Simulation summary

Task: estimate the EAM (force field) result for Pt₂NiAgCo₈ (No. 10) (uniaxial [010] strain of +1%).
Answer: energy relative to the unstrained cell 0.270 meV/atom and uniaxial stress, positive in tension 0.754 GPa

Q: What does rVV10 give for C₂H₇N₃O₂ (No. 2) (under biaxial strain of +2.4% in the (010) plane, other dimensions fixed)?
A: The energy relative to the unstrained cell is 1.285 meV/atom and the mean in-plane stress, positive in tension is 1.009 GPa.

Task: estimate the PET-OMat-S (machine-learned potential) result for Ba₄NiAgO₈ (No. 65) (uniaxial [100] strain of +2%).
Answer: energy relative to the unstrained cell 2.180 meV/atom and uniaxial stress, positive in tension 2.106 GPa

Q: What does rVV10 give for TiFe₄Ir (No. 216) (uniaxial [001] strain of -1.2%)?
A: The energy relative to the unstrained cell is 1.125 meV/atom and the uniaxial stress, positive in tension is -2.420 GPa.

Task: estimate the LDA result for SrGe₂I₆ (No. 12) (biaxial ε∥ = -1%, (001) plane).
Answer: energy relative to the unstrained cell 0.715 meV/atom and mean in-plane stress, positive in tension -0.315 GPa

Q: What does PBEsol give for Ba6SiGeO2 (I-42m) (+3% uniaxial strain along [110], other dimensions held)?
A: The energy relative to the unstrained cell is 5.109 meV/atom and the uniaxial stress, positive in tension is 1.903 GPa.

Task: estimate the PBEsol result for Sc₄N₂Te₃ (No. 62) (uniaxial [100] strain of +1.5%).
Answer: energy relative to the unstrained cell 1.224 meV/atom and uniaxial stress, positive in tension 1.196 GPa

Task: estimate the PET-OMat-S (machine-learned potential) result for La₃Au₃Al₄Ga₂ (No. 8) (+5.4% shear deformation between [001] and [010]).
Answer: energy relative to the unstrained cell 5.542 meV/atom and shear stress 1.470 GPa

Q: What does PET-OMat-S (machine-learned potential) give for LaZn₃Al (No. 107) (+1.6% uniaxial deformation along [110], cell otherwise fixed)?
A: The energy relative to the unstrained cell is 1.646 meV/atom and the uniaxial stress, positive in tension is 1.611 GPa.

Task: estimate the r2SCAN result for Sc₅Ge₃ (No. 193) (biaxial ε∥ = +3%, (0001) plane) (remark: doubtful).
Answer: energy relative to the unstrained cell 25.77 meV/atom

Q: What does MACE-MPA-0 (machine-learned potential) give for AuIn (No. 62) (uniaxial [100] strain of +2.4%)?
A: The energy relative to the unstrained cell is 0.683 meV/atom and the uniaxial stress, positive in tension is 0.422 GPa.

Q: What does PBEsol give for NaGaCr2O8 (C2/m) (+3.6% biaxial strain in the (100) plane)?
A: The energy relative to the unstrained cell is 9.817 meV/atom and the mean in-plane stress, positive in tension is 3.317 GPa.

Task: estimate the PET-MAD-S 1.6 (machine-learned potential) result for RuCu₃Al₆ (No. 156) (+1.2% shear deformation between [11̄00] and [0001]).
Answer: energy relative to the unstrained cell 0.505 meV/atom and shear stress 0.887 GPa

Q: What does PET-OMat-S (machine-learned potential) give for Ti₂Mo₅Co (No. 47) (+3% uniaxial deformation along [100], cell otherwise fixed)?
A: The energy relative to the unstrained cell is 12.98 meV/atom and the uniaxial stress, positive in tension is 8.855 GPa.

Task: estimate the HSEsol result for ScRh₄In₃ (No. 166) (+6.75% shear deformation between [11̄00] and [0001]).
Answer: energy relative to the unstrained cell 17.80 meV/atom and shear stress 5.356 GPa

Q: What does r2SCAN give for IrGa4Al (I4/mcm) (-3.6% biaxial strain in the (001) plane, other dimensions held)?
A: The energy relative to the unstrained cell is 33.27 meV/atom and the mean in-plane stress, positive in tension is -9.806 GPa.

Task: estimate the SevenNet-l3i5 (machine-learned potential) result for W₃Mo₂ (No. 69) (uniaxial [001] strain of -1.5%).
Answer: energy relative to the unstrained cell 2.352 meV/atom and uniaxial stress, positive in tension -3.099 GPa

Task: estimate the PET-OMat-S (machine-learned potential) result for Ir₇Ni (No. 225) (uniaxial [110] strain of +1.5%).
Answer: energy relative to the unstrained cell 4.313 meV/atom and uniaxial stress, positive in tension 6.370 GPa

Q: What does rev-vdW-DF2 give for Li₂RhGa (No. 216) (biaxial ε∥ = -2.4%, (001) plane) (remark: doubtful)?
A: The energy relative to the unstrained cell is 4.301 meV/atom.

Q: What does PBEsol give for Li₆UO₆ (No. 166) (uniaxial [11̄00] strain of +2%)?
A: The energy relative to the unstrained cell is 1.427 meV/atom and the uniaxial stress, positive in tension is 2.055 GPa.

Task: estimate the MACE-MPA-0 (machine-learned potential) result for ZrNiGe₄ (No. 123) (biaxial ε∥ = -2%, (001) plane) (remark: doubtful: it relaxed to a cell whose proportions differ from the given one's by over 8%).
Answer: energy relative to the unstrained cell 3.064 meV/atom and mean in-plane stress, positive in tension -1.287 GPa

Q: What does MACE-MPA-0 (machine-learned potential) give for NiSiP₂ (No. 115) (biaxial ε∥ = +0.5%, (001) plane)?
A: The energy relative to the unstrained cell is 0.131 meV/atom and the mean in-plane stress, positive in tension is 0.259 GPa.

Q: What does rigid-ion Morse (force field) give for Sr5CaO6 (C2/m) (-1% biaxial strain in the (010) plane)?
A: The energy relative to the unstrained cell is 1.566 meV/atom and the mean in-plane stress, positive in tension is -1.547 GPa.

Q: What does PET-MAD-S 1.6 (machine-learned potential) give for Hg₃Zn₂Se₅ (No. 8) (uniaxial [100] strain of +1%)?
A: The energy relative to the unstrained cell is 0.752 meV/atom and the uniaxial stress, positive in tension is 0.778 GPa.

Q: What does PET-OMAD-S+D3(BJ) (machine-learned potential) give for alpha-PbO2-type SnO₂ (biaxial ε∥ = -4.5%, (100) plane)?
A: The energy relative to the unstrained cell is 33.84 meV/atom and the mean in-plane stress, positive in tension is -10.63 GPa.

Task: estimate the PET-OMat-S (machine-learned potential) result for Cu₂AuGaSe₄ (No. 121) (biaxial ε∥ = -2%, (100) plane).
Answer: energy relative to the unstrained cell 1.922 meV/atom and mean in-plane stress, positive in tension -0.692 GPa

Q: What does MACE-MPA-0 (machine-learned potential) give for Sc₂Cu₆Ge (No. 12) (+3% uniaxial deformation along [100], cell otherwise fixed)?
A: The energy relative to the unstrained cell is 6.818 meV/atom and the uniaxial stress, positive in tension is 4.760 GPa.

Task: estimate the SevenNet-0 (machine-learned potential) result for Ru3AlCo3 (R3m) (-3.6% uniaxial strain along [0001], other dimensions held) (remark: not the ground state).
Answer: energy relative to the unstrained cell 16.37 meV/atom and uniaxial stress, positive in tension -11.89 GPa

Task: estimate the r2SCAN result for In₂Al₅As₄Sb₃ (No. 160) (uniaxial [0001] strain of +1.5%).
Answer: energy relative to the unstrained cell 2.087 meV/atom and uniaxial stress, positive in tension 1.633 GPa

Q: What does PBEsol give for Pb3GeO8 (P2) (-4.5% biaxial strain in the (001) plane, other dimensions held)?
A: The energy relative to the unstrained cell is 58.67 meV/atom and the mean in-plane stress, positive in tension is -17.94 GPa.

Task: estimate the PET-OMAD-S (machine-learned potential) result for Mg₂Sc₂Pt₃ (No. 166) (biaxial ε∥ = -1.5%, (0001) plane).
Answer: energy relative to the unstrained cell 5.330 meV/atom and mean in-plane stress, positive in tension -3.116 GPa

Task: estimate the MACE-MPA-0 (machine-learned potential) result for RhSn₂ (No. 62) (+3.6% shear deformation between [001] and [100]).
Answer: energy relative to the unstrained cell 2.758 meV/atom and shear stress 1.165 GPa